Simulation summary

| compound | symmetry | case | theory | remark | result |
|---|---|---|---|---|---|
| Mo | Im-3m | large monolayer island on the (110) surface, unreconstructed, Wulff shape at 0 K from the step along [1-10], the step along [1-11] and the step along [001] | RPBE on rescaled PBEsol geometries | the same calculation in r2SCAN+rVV10 missed its lab check | island shape anisotropy (largest width over smallest width) 1.36; total length of steps along [1-10], normalized to the island perimeter 10 %; total length of steps along [1-11], normalized to the island perimeter 75 %; total length of steps along [001], normalized to the island perimeter 15 % |
| MoSi2 | - | large monolayer island on the (110) surface, C11b structure, unreconstructed, Wulff shape at 0 K from the step along [1-10], the step along [1-11], the step along [3-31] and the step along [001] | r2SCAN+rVV10 on rescaled PBEsol geometries | this method missed its lab check; not converged with the slab's thickness or the k-mesh | island shape anisotropy (largest width over smallest width) 2.04; total length of steps along [1-10], normalized to the island perimeter 56 %; total length of steps along [1-11], normalized to the island perimeter 44 %; total length of steps along [3-31], normalized to the island perimeter 0.0 %; total length of steps along [001], normalized to the island perimeter 0.0 % |